{"compound": "ReSTe", "system": "two-dimensional (2D) nanosheet", "method": "DFT (r2SCAN)", "remark": "doubtful", "WF [eV]": 3.82}
{"compound": "CdPbSeTe", "space_group": "P3m1", "method": "revPBE+D3(BJ)", "remark": "without LO-TO splitting", "highest optical phonon frequency at Γ [1/cm]": 176}
{"compound": "Ga3Al3As5Sb", "space_group": "Cm", "system": "+1% biaxial strain in the (001) plane", "method": "mBJ", "directionally averaged hole effective mass (harmonic mean) [m0]": 0.243}
{"compound": "ordered WSe1.5S0.5", "system": "two-dimensional (2D) nanosheet", "method": "DFT (PBEsol)", "remark": "doubtful", "EA [eV]": 3.74}
{"compound": "ordered Sn0.5Ge0.5Bi2Se4", "system": "two-dimensional (2D) nanosheet, in-plane ε_xx = ε_yy = -1.2%", "method": "hybrid DFT (HSE06)", "remark": "doubtful", "valence band maximum below the vacuum level [eV]": 5.90}
{"compound": "FeCoMnNi", "space_group": "Pmmm", "system": "on the lattice of FeCoPdNi", "method": "DFT (PBEsol)", "mean nearest-neighbor separation [angstrom]": 2.525, "average nearest-neighbor distance at the 12-coordinate Mn site [angstrom]": 2.554}
{"compound": "Mo2TaTe8Ti", "space_group": "Pmm2", "method": "PET-MAD-S 1.6 (machine-learned potential)", "remark": "doubtful: it includes the strain energy of another functional's geometry", "E_form [eV/atom]": -0.44}
{"compound": "Cd3BeS3Se", "space_group": "P3m1", "method": "DFT (r2SCAN)", "remark": "doubtful: it includes the strain energy of another functional's geometry", "E_form [eV/atom]": -0.75}